Simulation summary

At the DFT-HSE06 level, the neutral S vacancy (VS) (site 2 of 8) in monoclinic BePbZn$_{6}$S$_{8}$ [No. 8] (32-atom host supercell, chemical potentials taken from the elemental phases) shows a formation energy of 3.65 eV.
At the DFT-r2SCAN level, Ni substituting for Cu (next to 2 Cr and 10 Cu) in CrCu7 [Fm-3m] (1 in 28) shows a density of states N(E) averaged over approximately E$_{F}$ ± 0.4 eV of 0.341 states/eV per atom, a spin polarisation of the electronic states near the Fermi level of -1.97 %, a total magnetization of the cell of 17.34 Bohr magnetons and a highest spin magnetic moment among all atomic sites of 3.554 Bohr magnetons.
At the PBEsol+D3(BJ) level, the (100) surface of MgHg2Zn2Se5 [I-4m2] (6.2 Å film) shows an electron affinity χ of 4.28 eV.
At the vdW-DF3-opt2 level, the tetragonal VRh$_{3}$Ga$_{2}$(110) surface [No. 123] (8.0 Å slab) shows a work function φ of 4.94 eV.
According to DFT-HSE06, the tetragonal ordered Hg$_{0.6}$Zn$_{0.4}$Te(100) surface [No. 119] (8.9 Å slab) has a theoretical band gap E$_{g}$ of 1.56 eV.
At the DFT-r2SCAN level, a N dopant on a C site (NC) in hexagonal Mn$_{2}$ZnC [No. 194] (12.5% N doping) shows a density of states N(E) averaged over approximately E$_{F}$ ± 0.4 eV of 0.388 states/eV per atom, a spin polarisation of the electronic states near the Fermi level of -35.34 %, a total magnetization of the cell of 36.58 Bohr magnetons and a highest spin magnetic moment among all atomic sites of 2.568 Bohr magnetons.
At the MACE-MPA-0 (machine-learned potential) level, monoclinic CaPb$_{2}$SnTe$_{3}$S [No. 6] shows a formation enthalpy of -0.72 eV/atom.
According to DFT-HSE06, Se substituting for O (next to 3 Nb) in R-Nb2O5 [C2/m] (1 in 30) (remark: doubtful: the result may have an error that comes from the set-up or the analysis) has an average of the 3 shortest interatomic distances from the doping site of 2.543 angstrom.
According to DFT-r2SCAN, Li substituting for Si in Ta2Si [I4/mcm] (1 in 8) has an energy of substitution of 2.70 eV.
According to DFT-r2SCAN, YRuP [P-62m] has a lattice parameter along the a axis of 6.839 angstrom and a length of lattice vector c of 3.775 angstrom.
At the vdW-DF2 level, the monoclinic Pb$_{3}$CdSnTe$_{5}$(010) surface [No. 8] (4.5 Å slab) (remark: doubtful: it includes the strain energy of another functional's geometry) shows a surface energy σ of 0.15 J m-2.
According to DFT-PBEsol, a Co dopant on a Rh site (CoRh) in tetragonal CeRhIn$_{5}$ [No. 123] (1 out of 4) has a total magnetization of the cell of 2.777 Bohr magnetons, a highest spin magnetic moment among all atomic sites of 0.572 Bohr magnetons, a density of states N(E) averaged over approximately E$_{F}$ ± 0.4 eV of 1.203 states/eV per atom and a spin polarisation of the electronic states near the Fermi level of 37.93 %.